Calculated properties

Calculations on Hf3NiRh2Ga3 (P-62m) with DFT-r2SCAN yield a bare conduction-electron plasma energy E_p of 2.63 eV, a lowest bare plasma energy over all polarisations of 1.42 eV, a lowest plasmon frequency of 17.52 eV, a solar absorptivity of the opaque material of 46 %, a visible light transmission (VLT) through a 10 nm film of 21 % and a width of the energy range where the principal components of Re ε differ in sign of 0.18 eV.
With DFT-r2SCAN, we obtain for CaZnSi (#62) a bare conduction-electron plasma energy E_p of 1.89 eV, a lowest bare plasma energy over all polarisations of 1.58 eV, a lowest plasmon frequency of 13.97 eV, a solar absorptivity of the opaque material of 50 %, a visible light transmission (VLT) through a 10 nm film of 16 % and a width of the energy range where the principal components of Re ε differ in sign of 0.08 eV.
With DFT-r2SCAN, we obtain for Y4BSeS2 (#119) a bare conduction-electron plasma energy E_p of 3.39 eV, a lowest bare plasma energy over all polarisations of 2.85 eV, a lowest plasmon frequency of 13.39 eV, a solar absorptivity of the opaque material of 59 %, a visible light transmission (VLT) through a 10 nm film of 52 % and a width of the energy range where the principal components of Re ε differ in sign of 0.00 eV.
With DFT-r2SCAN, we obtain for Sc2Zn2Ga3 (Cmcm) a bare conduction-electron plasma energy E_p of 3.19 eV, a lowest bare plasma energy over all polarisations of 2.50 eV, a lowest plasmon frequency of 14.20 eV, a solar absorptivity of the opaque material of 44 %, a visible light transmission (VLT) through a 10 nm film of 19 % and a width of the energy range where the principal components of Re ε differ in sign of 0.00 eV.
Calculations on LaPt5Ga2 (Immm) with DFT-r2SCAN yield a bare conduction-electron plasma energy E_p of 4.14 eV, a lowest bare plasma energy over all polarisations of 3.15 eV, a lowest plasmon frequency of 13.26 eV, a solar absorptivity of the opaque material of 41 %, a visible light transmission (VLT) through a 10 nm film of 18 % and a width of the energy range where the principal components of Re ε differ in sign of 0.00 eV.
With DFT-r2SCAN, we obtain for Ca3Ag4 (R-3) a bare conduction-electron plasma energy E_p of 3.74 eV, a lowest plasmon frequency of 4.21 eV, a spectral width of the transmission window above the plasmon of 0.00 eV, a localized surface plasmon resonance quality factor −ε_1/ε_2 at 633 nm of 1.4, a solar absorptivity of the opaque material of 25 % and a visible light transmission (VLT) through a 10 nm film of 44 %.
With DFT-r2SCAN, we obtain for SrCaAgSi3 (#69) a bare conduction-electron plasma energy E_p of 1.81 eV, a lowest bare plasma energy over all polarisations of 1.43 eV, a lowest plasmon frequency of 12.98 eV, a solar absorptivity of the opaque material of 59 %, a visible light transmission (VLT) through a 10 nm film of 30 % and a width of the energy range where the principal components of Re ε differ in sign of 0.00 eV.
Calculations on SrMg2PtZn (#107) with DFT-r2SCAN yield a bare conduction-electron plasma energy E_p of 5.14 eV, a lowest plasmon frequency of 10.13 eV, a localized surface plasmon resonance quality factor −ε_1/ε_2 at 633 nm of 0.90, a solar absorptivity of the opaque material of 28 %, a visible light transmission (VLT) through a 10 nm film of 38 % and a width of the energy range where the principal components of Re ε differ in sign of 0.00 eV.